First-principles data

Task: estimate the DFT-r2SCAN result for zinc pyroarsenate (Zn2As2O7) (space group C2/c, monoclinic).
Answer: mh* (∥ b) 0.88 m_0, hole effective mass along a direction 15° from [101] 1.4 m_0 and hole effective mass along a direction 4° from [10−1] 8.0 m_0

Task: estimate the DFT-r2SCAN result for MgPt4ZnAl2 (space group R-3m, rhombohedral).
Answer: total DOS at the Fermi energy calculated with SOC 0.38 per eV per atom and cohesive energy including spin-orbit coupling 4.72 eV atom⁻¹